[transition-state theory on optB88-vdW//r²SCAN+rVV10] amorphous SiO2 with 4.1 OH per nm², bis(cyclopentadienyl)dihydridomolybdenum adsorbed, 1.45 nm² cell (remark: not checked against measurements; one patch of a glass that a learned potential made; the slab has a lower form): Arrhenius activation energy of molecular desorption (250 °C) = 1.29 eV, log10 of the rate constant of molecular desorption in s⁻¹ (150 °C) = 1.9, log10 of the rate constant of molecular desorption in s⁻¹ (250 °C) = 4.9, log10 of the rate constant of molecular desorption in s⁻¹ (350 °C) = 6.9, log10 of the rate constant of molecular desorption in s⁻¹ (450 °C) = 8.3